First-principles data

The reaction [C4H7O]H* + RuO4 → [C4H7O]ORuO2(OH)* at a full inhibitor layer of butanal (bound by butanal → C4H8O*; 0.9 per nm²) on amorphous Si3N4 with 4.3 NH2 and 4.3 NH per nm² (1.16 nm² cell, gas at 10 Pa) was studied in transition-state theory on rev-vdW-DF2//r2SCAN+rVV10 (remark: not checked against measurements; its edge-sharing tetrahedra may be unusually reactive; one patch of a glass that a learned potential made; the slab has a lower form; with estimated vibrations), where its log10 of the site-normalized net reaction rate in s⁻¹ at 150 °C, with competing channels neglected equals 2.9, its log10 of the site-normalized net reaction rate in s⁻¹ at 250 °C, with competing channels neglected equals 2.6 and its log10 of the site-normalized net reaction rate in s⁻¹ at 350 °C, with competing channels neglected equals 2.0. The reaction [C5H9O2]* + MoCl5 → Cl* + [C5H9O2]MoCl4 at a full inhibitor layer of pivalic acid (bound by tBuCOOH + OH* → C5H9O2* + H2O; 2.8 per nm²), less one molecule per cell, on a-SiO2 with a surface OH coverage of 4.1 per nm² (supercell area 1.45 nm², p_gas = 10 Pa) was studied in transition-state theory on HSE06-D3(BJ)//r2SCAN+rVV10 (remark: not checked against measurements; a higher saddle may lie on the way; an unconfirmed saddle; one patch of a glass that a learned potential made; the slab has a lower form; with estimated vibrations), where its log10 of the site-normalized net reaction rate in s⁻¹ at 250 °C, with competing channels neglected equals -13.2, its log10 of the site-normalized net reaction rate in s⁻¹ at 400 °C, with competing channels neglected equals -10.4 and its log10 of the site-normalized net reaction rate in s⁻¹ at 550 °C, with competing channels neglected equals -8.5. Within transition-state theory on optB88-vdW//r2SCAN+rVV10, the reaction [C4H7O]* + Ru(tmm)(CO)3 → [C4H7O]Ru(tmm)(CO)2* + CO (Ru(tmm)(CO)3 = tricarbonyl(trimethylenemethane)ruthenium) at a full inhibitor layer of butanal (bound by butanal → C4H7O* + ½ H2; 3.8 per nm²) on bare Ru(0001) (1.57 nm² cell, gas at 10 Pa) (remark: not checked against measurements; from a constrained structure, not a true saddle; with estimated vibrations) is found to have a log10 of the site-normalized net reaction rate in s⁻¹ at 150 °C, with competing channels neglected of -23.6, a log10 of the site-normalized net reaction rate in s⁻¹ at 250 °C, with competing channels neglected of -19.3 and a log10 of the site-normalized net reaction rate in s⁻¹ at 350 °C, with competing channels neglected of -16.4. The reaction [C6H6N]* + HfI4 → I* + [C6H6N]HfI3 at a full inhibitor layer of aniline (bound by aniline + OH* → C6H6N* + H2O; 4.2 per nm²) on a-HfO2 with a surface OH coverage of 6.7 per nm² (supercell area 1.19 nm², p_gas = 10 Pa) was studied in transition-state theory on r2SCAN+rVV10 (remark: not checked against measurements; from a constrained structure, not a true saddle; one patch of a glass that a learned potential made; with estimated vibrations), where its log10 of the site-normalized net reaction rate in s⁻¹ at 150 °C, with competing channels neglected equals -11.7, its log10 of the site-normalized net reaction rate in s⁻¹ at 250 °C, with competing channels neglected equals -9.9 and its log10 of the site-normalized net reaction rate in s⁻¹ at 350 °C, with competing channels neglected equals -8.6.